crystal	symmetry	method	result
F<sub>2</sub>Sr<sub>2</sub>Te<sub>2</sub>Zn	No. 115	r²SCAN	theoretical change in the smallest direct energy gap per unit volumetric strain -3.06 eV; bulk modulus B 49.4 GPa
Cl<sub>6</sub>LiScTl<sub>2</sub>	No. 225	r2SCAN+rVV10	theoretical change in the smallest direct energy gap per unit volumetric strain -0.36 eV; bulk modulus B 32.5 GPa
Al<sub>2</sub>InSb<sub>3</sub>	No. 9	r2SCAN+rVV10	theoretical change in the smallest direct energy gap per unit volumetric strain -2.95 eV; bulk modulus B 53.6 GPa
GdHOSe	No. 11	r²SCAN	theoretical change in the smallest direct energy gap per unit volumetric strain -3.05 eV; d ln M/d ln V 0.01; bulk modulus B 62.3 GPa